Simulation summary

When an interstitial iodine atom in nickel monosilicide in Pnma (most stable site, I takes a site of Si and pushes that atom out, I next to 5 Ni and 3 Si, one Si atom moved from its own site to a site of Ni, host Ni displaced off the lattice sites) is calculated with r2SCAN meta-GGA, the ħω_min of the three I normal modes (frozen host) is 18 meV, the second-lowest of the three local vibrational mode energies of I (host atoms fixed) is 19 meV and the highest vibrational mode energy ħω of I (host atoms fixed) is 22 meV.